Computed values

Compound	System	Method	Remark	Result
bare Mo(110)	reaction [C5H14NSi]* + InMe3 → Me* + [C5H14NSi]InMe2* (InMe3 = trimethylindium) at a full inhibitor layer of (dimethylamino)trimethylsilane (bound by SiMe3(NMe2) → SiC5H14N* + ½ H2; 2.0 per nm²), 1.54 nm² cell	optB88-vdW//r²SCAN+rVV10	not checked against measurements	reaction energy from the separated reactants to the adsorbed products 0.25 eV
the reaction Ru(OH)* + H* → Ru* + H2O* on Ru(10-11)	-	r²SCAN+rVV10//rev-vdW-DF2	this method puts whole depositions too far uphill	ΔE of reaction with adsorbates at infinite separation 1.09 eV